Task: estimate the LDA result for zinc-blende AlP (F-43m, #216).
Answer: bulk modulus B 87 GPa
In the lab, it shows a bulk modulus of 95 GPa.

Q: What does PBE give for La1 Lu2 O6 Sb1 (R32, #155)?
A: The formation energy from the elements is -2.89 eV per atom.

Task: estimate the PBE result for Fe1 Mn1 S1 Se1 (R3m, #160) (remark: doubtful: it includes the strain energy of another functional's geometry).
Answer: formation energy from the elements -0.19 eV per atom

Task: estimate the SCAN result for CrBO3 (R-3c).
Answer: largest on-site spin moment 2.875 μB

Task: estimate the PBE result for high quartz (SiO2) ((10-10) in-plane biaxial strain of +1.5%, no out-of-plane cell relaxation).
Answer: average electron effective mass 0.52 m₀
In the lab, SiO2 (amorphous) shows an electron mass of 0.5 m_e (film, tunnelling effective mass, thermally grown thin oxide, Fowler-Nordheim tunnelling).

Q: What does PET-OMat-S (machine-learned potential) give for Ag5AuSn2 (Pmm2)?
A: The lowest q = 0 optical phonon frequency ν_opt (minus sign if imaginary) is 34.37 1/cm.

Task: estimate the PBEsol result for anatase TiO2 ((001) in-plane biaxial strain of +3%, no out-of-plane cell relaxation).
Answer: static dielectric constant ε_0 612.8
In the lab, unstrained TiO2 (anatase, I41/amd) shows a static permittivity of 31.

Task: estimate the PBEsol result for N12 Ta5 V5 (P321, #150).
Answer: average DOS within approximately ±0.4 eV of the Fermi level 0.329 states/eV per atom, near-E_F spin polarization 49.84 % and largest on-site spin moment 0.721 μB

Task: estimate the PBE result for ordered Sn0.25Si0.25Ge0.5 (P3m1, #156) (uniaxially strained by +3.6% along [1-100], zero transverse strain).
Answer: calculated E_g 0.00 eV

Q: What does RPBE give for ScTaInC (P-6m2) (P-6m2 order with 0% unlike pairs) (remark: doubtful: it includes the strain energy of another functional's geometry)?
A: The relative energy taking the P-6m2 atomic ordering with 33% unlike-species pairs as zero is 82.45 meV per atom.

Task: estimate the SevenNet-l3i5 (machine-learned potential) result for Co2 Ir1 Si6 (P-3m1, #164).
Answer: Hill shear modulus 19.46 GPa, polycrystalline Young's modulus (Hill) 56.16 GPa, elastic constant C11 191.0 GPa, elastic constant C12 140.6 GPa, elastic constant C13 148.4 GPa and elastic constant C33 237.8 GPa

Task: estimate the vdW-DF-C09 result for Al2 Ba1 O6 Ti1 (P4/mmm, #123).
Answer: volume 10.4 Å³/atom